Computed values

Q: What does DFT-r2SCAN give for AlNi₅ in C2/m?
A: The elastic constant (C44) is 138 GPa, the elastic constant (C55) is 83.2 GPa, the elastic constant (C66) is 141 GPa, the elastic constant (C15) is 43.7 GPa, the elastic constant (C25) is 0.8 GPa and the elastic constant (C35) is -41.2 GPa.

Task: estimate the DFT-r2SCAN result for GaRuNi₆ in Fmmm.
Answer: permittivity at 633 nm (ε1) -13 and permittivity at 633 nm (ε2) 26

Task: estimate the r2SCAN+rVV10 result for C₂H₈Cl₂MnN₄O₂ in Iba2.
Answer: largest spin moment within a sphere 4.13 μB, mean spin splitting in the top 1 eV of filled states 0.013 eV, mean spin splitting in the bottom 1 eV of empty states 0.007 eV and best other order less best altermagnet -0.1 meV per magnetic atom

Task: estimate the DFT-r2SCAN result for PtBaGe₂Si in I4mm.
Answer: electrons per atom (filled shells, Ge 4p) 2.9, band centre from the Fermi level (filled shells, Ge 4p) -3.39 eV, electrons per atom (filled shells, Si 3p) 2.9 and band centre from the Fermi level (filled shells, Si 3p) -3.38 eV